Simulation summary

Within r²SCAN, Lu4Sr3O9 in R3, no. 146 is found to have a spontaneous polarization P_s of 13.5 μC cm⁻², an upper bound on the polarization switching barrier of 24.2 meV/atom, an upper bound to the double-well depth of the polar distortion of 15.2 meV/atom, an upper limit of the intrinsic coercive field of 29.0 MV/cm and a total-energy difference E(nonpolar reference) − E(polar) of 24.2 meV/atom. Within r²SCAN, Nb3TaLi4O12 in R3, no. 146 is found to have a spontaneous polarization P_s of 77.9 μC cm⁻², an upper bound on the polarization switching barrier of 25.1 meV/atom, an upper bound to the double-well depth of the polar distortion of 25.1 meV/atom, an upper limit of the intrinsic coercive field of 10.4 MV/cm and a total-energy difference E(nonpolar reference) − E(polar) of 25.1 meV/atom. Within r²SCAN, TlBO2 in P41 is found to have a spontaneous polarization P_s of 9.3 μC cm⁻², an upper bound on the polarization switching barrier of 10.7 meV/atom, an upper bound to the double-well depth of the polar distortion of 10.7 meV/atom, an upper limit of the intrinsic coercive field of 17.8 MV/cm and a total-energy difference E(nonpolar reference) − E(polar) of 10.7 meV/atom. TmFeO3 in P63cm was studied in r2SCAN+U (remark: 4f levels left out), where its spontaneous polarization P_s equals 8.1 μC cm⁻², its upper bound on the polarization switching barrier equals 3.6 meV/atom, its upper bound to the double-well depth of the polar distortion equals 3.6 meV/atom, its upper limit of the intrinsic coercive field equals 9.2 MV/cm and its total-energy difference E(nonpolar reference) − E(polar) equals 3.6 meV/atom. MnY2S4 in Cmc21, no. 36 was studied in r²SCAN, where its spontaneous polarization P_s equals 14.1 μC cm⁻², its upper bound on the polarization switching barrier equals 14.2 meV/atom, its upper bound to the double-well depth of the polar distortion equals 14.2 meV/atom, its upper limit of the intrinsic coercive field equals 13.5 MV/cm and its total-energy difference E(nonpolar reference) − E(polar) equals 14.2 meV/atom. Ir2BaF12 in P-1, no. 2 was studied in r2SCAN+rVV10, where its spontaneous polarization P_s equals 0.0 μC cm⁻². Within r²SCAN, HfMgSr2S5 in Cmc21, no. 36 is found to have a spontaneous polarization P_s of 34.5 μC cm⁻², an upper bound on the polarization switching barrier of 36.2 meV/atom, an upper bound to the double-well depth of the polar distortion of 33.2 meV/atom, an upper limit of the intrinsic coercive field of 34.7 MV/cm and a total-energy difference E(nonpolar reference) − E(polar) of 33.2 meV/atom. Within r2SCAN+U+rVV10, W2OF8 in P1, no. 1 is found to have a spontaneous polarization P_s of 0.9 μC cm⁻² and an upper bound on the polarization switching barrier of 0.1 meV/atom. Within r²SCAN, TaGaMg2N4 in Pmn21, no. 31 is found to have a spontaneous polarization P_s of 115 μC cm⁻², an upper bound on the polarization switching barrier of 53.4 meV/atom, an upper bound to the double-well depth of the polar distortion of 53.4 meV/atom, an upper limit of the intrinsic coercive field of 18.2 MV/cm and a total-energy difference E(nonpolar reference) − E(polar) of 53.4 meV/atom. Within r²SCAN, Y3InO6 in Cmc21 is found to have a spontaneous polarization P_s of 24.8 μC cm⁻², an upper bound on the polarization switching barrier of 83.9 meV/atom, an upper bound to the double-well depth of the polar distortion of 83.9 meV/atom, an upper limit of the intrinsic coercive field of 130 MV/cm and a total-energy difference E(nonpolar reference) − E(polar) of 83.9 meV/atom. Within r²SCAN, V2Nb2SrO11 in Cm, no. 8 is found to have a spontaneous polarization P_s of 6.6 μC cm⁻², an upper bound on the polarization switching barrier of 6.6 meV/atom, an upper bound to the double-well depth of the polar distortion of 6.6 meV/atom, an upper limit of the intrinsic coercive field of 16.6 MV/cm and a total-energy difference E(nonpolar reference) − E(polar) of 6.6 meV/atom. SrZnO2 in Pna21 was studied in r²SCAN, where its spontaneous polarization P_s equals 60.1 μC cm⁻², its upper bound on the polarization switching barrier equals 32.5 meV/atom, its upper bound to the double-well depth of the polar distortion equals 23.8 meV/atom, its upper limit of the intrinsic coercive field equals 32.1 MV/cm and its total-energy difference E(nonpolar reference) − E(polar) equals 23.8 meV/atom. Within r²SCAN, SrCaTi2O6 in Pmc21 is found to have a spontaneous polarization P_s of 28.0 μC cm⁻², an upper bound on the polarization switching barrier of 3.3 meV/atom, an upper bound to the double-well depth of the polar distortion of 3.3 meV/atom, an upper limit of the intrinsic coercive field of 2.5 MV/cm and a total-energy difference E(nonpolar reference) − E(polar) of 3.3 meV/atom. rhombohedral CsGeBr3 was studied in r2SCAN+rVV10, where its spontaneous polarization P_s equals 19.5 μC cm⁻², its upper bound on the polarization switching barrier equals 9.7 meV/atom, its upper bound to the double-well depth of the polar distortion equals 9.7 meV/atom, its upper limit of the intrinsic coercive field equals 3.8 MV/cm and its total-energy difference E(nonpolar reference) − E(polar) equals 9.7 meV/atom. Within r²SCAN, Ta2O5 in Cm, no. 8 is found to have a spontaneous polarization P_s of 36.2 μC cm⁻², an upper bound on the polarization switching barrier of 43.7 meV/atom, an upper bound to the double-well depth of the polar distortion of 43.7 meV/atom, an upper limit of the intrinsic coercive field of 38.0 MV/cm and a total-energy difference E(nonpolar reference) − E(polar) of 43.7 meV/atom. Within r²SCAN, GaBaF5 in P21, no. 4 is found to have a spontaneous polarization P_s of 39.2 μC cm⁻², an upper bound on the polarization switching barrier of 146 meV/atom, an upper bound to the double-well depth of the polar distortion of 6.6 meV/atom, an upper limit of the intrinsic coercive field of 174 MV/cm and a total-energy difference E(nonpolar reference) − E(polar) of 6.6 meV/atom. Al2CO in Pna21, no. 33 was studied in r²SCAN, where its spontaneous polarization P_s equals 129 μC cm⁻², its upper bound on the polarization switching barrier equals 142 meV/atom, its upper bound to the double-well depth of the polar distortion equals -13.6 meV/atom, its upper limit of the intrinsic coercive field equals 75.5 MV/cm and its total-energy difference E(nonpolar reference) − E(polar) equals -13.6 meV/atom. Within r2SCAN+rVV10, Cs2HgI4 in P21/m is found to have a spontaneous polarization P_s of 0.0 μC cm⁻². Within r2SCAN+U, Bi6VO16P2 in C2, no. 5 is found to have a spontaneous polarization P_s of 31.3 μC cm⁻² and an upper bound on the polarization switching barrier of 5.6 meV/atom. Within r²SCAN, SnIn2CaO6 in R3, no. 146 is found to have a spontaneous polarization P_s of 87.9 μC cm⁻², an upper bound on the polarization switching barrier of 163 meV/atom, an upper bound to the double-well depth of the polar distortion of 59.8 meV/atom, an upper limit of the intrinsic coercive field of 84.1 MV/cm and a total-energy difference E(nonpolar reference) − E(polar) of 59.8 meV/atom. Within r²SCAN, GaNb3O9 in Pmc21 is found to have a spontaneous polarization P_s of 2.6 μC cm⁻², an upper bound on the polarization switching barrier of 9.8 meV/atom, an upper bound to the double-well depth of the polar distortion of 9.8 meV/atom and a total-energy difference E(nonpolar reference) − E(polar) of 9.8 meV/atom. K2SmP2S7 in C2 was studied in r2SCAN+rVV10 (remark: 4f levels left out), where its spontaneous polarization P_s equals 7.5 μC cm⁻², its upper bound on the polarization switching barrier equals 8.4 meV/atom, its upper bound to the double-well depth of the polar distortion equals 8.4 meV/atom, its upper limit of the intrinsic coercive field equals 10.6 MV/cm and its total-energy difference E(nonpolar reference) − E(polar) equals 8.4 meV/atom. Within r2SCAN+rVV10, 4H-SnSe2 in P63mc, no. 186 is found to have a spontaneous polarization P_s of 0.0 μC cm⁻², an upper bound on the polarization switching barrier of 6.9 meV/atom, an upper bound to the double-well depth of the polar distortion of 6.9 meV/atom and a total-energy difference E(nonpolar reference) − E(polar) of 6.9 meV/atom. CaCO3 in P321, no. 150 was studied in r²SCAN, where its spontaneous polarization P_s equals 0.0 μC cm⁻².